Computed values

* diamond cubic Si, interstitial Zr (Zr_i), charge 0, spin 1, about C3v symmetry, nucleus: Si with 4 Si at 2.31 to 2.49 Å and 1 Zr at 2.48 Å, 2.48 Å from the atom with the most spin: HSE06 hybrid DFT (remark: the ground state is unsure; not fully relaxed; the isotropic part lacks core polarization) ²⁹Si A-tensor principal component of least magnitude 9.96 MHz, ²⁹Si A-tensor principal component of second-largest magnitude 11.2 MHz, largest-magnitude principal component of A(²⁹Si) 11.2 MHz